Computed values

| crystal | case | method | remark | result |
|---|---|---|---|---|
| a shorted capacitor of polar (Pca21) Hf0.5Zr0.5O2 (001) between Ti-ended TiN(111) electrodes | 8 cation planes thick, ordered alloy, rock-salt TiN strained to fit the film, single domain, polarization counted from cubic fluorite, with Si in place of all the outermost cations at its top interface | LDA on r²SCAN+rVV10 geometries | not checked against measurements; an interface reacted | polarisation-induced change in mean electron barrier Δφ_n (both interfaces, up state minus down state) -0.29 eV; [E(P↑) − E(P↓)]/A -0.03 J/m2 |
| MFM capacitor at V = 0 (film: Pca21 HfO2 (001), both electrodes: W (110)) | 8 cation planes thick, bcc W strained to fit the film, abrupt single-domain model, polarization counted from cubic fluorite, with 1 O removed for each outermost cation at its top interface | RPBE on r²SCAN+rVV10 geometries | not checked against measurements | polarisation-induced change in mean electron barrier Δφ_n (both interfaces, up state minus down state) -0.80 eV; [E(P↑) − E(P↓)]/A 0.57 J/m2 |
| a shorted capacitor of tetragonal (P4mm) BaTiO3 (001) between VN(001) electrodes | 16 cation planes thick, ending in TiO2 below and BaO above, rock-salt VN strained to fit the film, abrupt single-domain model | PBEsol on r²SCAN+rVV10 geometries | not checked against measurements; carriers spilled into the film in r2SCAN+rVV10, so barriers and fields reflect a pinned band edge, not the interface | polarisation-induced change in mean electron barrier Δφ_n (both interfaces, up state minus down state) 0.14 eV |
| a shorted capacitor of polar (Pca21) Hf0.5Zr0.5O2 (111) between Ru(0001) electrodes | 6 cation planes thick, ordered alloy, hcp Ru strained to fit the film, abrupt single-domain model, polarization counted from cubic fluorite, with Ta in place of the metal of the electrode's first plane at its top interface | TASK on r²SCAN+rVV10 geometries | not checked against measurements; an electrode reconstructed | polarisation-induced change in mean electron barrier Δφ_n (both interfaces, up state minus down state) -0.19 eV |
| Pca2_1 Hf0.5Zr0.5O2(111) ferroelectric capacitor with Pt(111) electrodes under short-circuit boundary conditions | 6 cation planes thick, ordered alloy, fcc Pt strained to fit the film, abrupt single-domain model, polarization counted from cubic fluorite, with 1/2 O added and 1/2 H added for each outermost cation at its top interface | TASK on r²SCAN+rVV10 geometries | not checked against measurements; an electrode reconstructed | polarisation-induced change in mean electron barrier Δφ_n (both interfaces, up state minus down state) -0.02 eV |
| wurtzite Al0.67Sc0.33N(0001) film sandwiched between two W(110) electrodes under short-circuit boundary conditions | 8 cation planes thick, ordered alloy with zigzag chains of the rarer cation, bcc W strained to fit the film, abrupt single-domain model, with 1/3 N added for each outermost cation at its top interface | LDA on r²SCAN+rVV10 geometries | not checked against measurements | polarisation-induced change in mean electron barrier Δφ_n (both interfaces, up state minus down state) -0.07 eV; [E(P↑) − E(P↓)]/A -0.69 J/m2 |
| wurtzite Al0.67Sc0.33N(0001) film sandwiched between Ti-terminated TiN(111) electrodes under short-circuit conditions | 8 cation planes thick, ordered alloy with zigzag chains of the rarer cation, rock-salt TiN strained to fit the film, single domain, with Al in place of the metal of the electrode's first plane at its top interface | RPBE on r²SCAN+rVV10 geometries | not checked against measurements; the electrode is strained by up to 5.6%; an interface reacted | polarisation-induced change in mean electron barrier Δφ_n (both interfaces, up state minus down state) 0.00 eV; [E(P↑) − E(P↓)]/A -1.26 J/m2 |
| MFM capacitor at 0 V (ferroelectric: tetragonal P4mm PbZr0.5Ti0.5O3 (001), both electrodes: Pd (001)) | 16 cation planes thick, ending in (Zr,Ti)O2 below and PbO above, ordered alloy, fcc Pd strained to fit the film, single domain | PBEsol on r²SCAN+rVV10 geometries | not checked against measurements; sensitive to the k-mesh; sensitive to spin; an interface reacted | polarisation-induced change in mean electron barrier Δφ_n (both interfaces, up state minus down state) 0.70 eV |
| a shorted capacitor of wurtzite Al0.67Sc0.33N (0001) between Ru(0001) electrodes | 8 cation planes thick, ordered alloy with zigzag chains of the rarer cation, hcp Ru strained to fit the film, abrupt single-domain model, with 1/3 N removed for each outermost cation at its top interface | RPBE on r²SCAN+rVV10 geometries | not checked against measurements | polarisation-induced change in mean electron barrier Δφ_n (both interfaces, up state minus down state) -0.41 eV; [E(P↑) − E(P↓)]/A 0.49 J/m2 |
| Pca2_1 Hf0.5Zr0.5O2(111) ferroelectric capacitor with Rh(111) electrodes under short-circuit boundary conditions | 6 cation planes thick, ordered alloy, fcc Rh strained to fit the film, abrupt single-domain model, polarization counted from cubic fluorite, with 1/2 O removed and 1/2 N added for each outermost cation at its top interface | r²SCAN+rVV10 | not checked against measurements | polarisation-induced change in mean electron barrier Δφ_n (both interfaces, up state minus down state) -0.17 eV; [E(P↑) − E(P↓)]/A -0.05 J/m2; top-electrode bias that makes the up and down polarization states degenerate, to first order 0.08 V |
| a shorted capacitor of tetragonal (P4mm) PbTiO3 (001) between Al(001) electrodes | 16 cation planes thick, ending in TiO2 below and PbO above, fcc Al strained to fit the film, abrupt single-domain model | TASK on r²SCAN+rVV10 geometries | not checked against measurements; carriers spilled into the film in r2SCAN+rVV10, so barriers and fields reflect a pinned band edge, not the interface; an electrode reconstructed; sensitive to the k-mesh | polarisation-induced change in mean electron barrier Δφ_n (both interfaces, up state minus down state) 0.19 eV |